Calculated properties

Task: estimate the rVV10 result for a neutral O vacancy (site 2 of 3) in V3O7 in Pmmn (40-atom cell) (remark: doubtful: the moment doesn't fit the electron count, so bands are partly filled on this k-mesh).
Answer: total spin moment ms of the cell 5.662 μ_B and maximum spin magnetic moment on a single atom 0.894 μ_B

Q: What does LDA give for As substituting for Se (site 2 of 3) in a sheet of PdSe6I2 (1 in 24)?
A: The total spin moment ms of the cell is 1 μ_B and the maximum spin magnetic moment on a single atom is 0.266 μ_B.

Q: What does vdW-DF-cx give for Rb_i^{0} in Rb2PdH6 in No. 225 (supercell of 36 atoms) (remark: doubtful)?
A: The total spin moment ms of the cell is 0.188 μ_B and the maximum spin magnetic moment on a single atom is 0.018 μ_B.

Q: What does PBEsol give for V_Sc^{0} in LiScTl2F6 in No. 225 (supercell of 40 atoms)?
A: The total spin moment ms of the cell is 1 μ_B and the maximum spin magnetic moment on a single atom is 0.223 μ_B.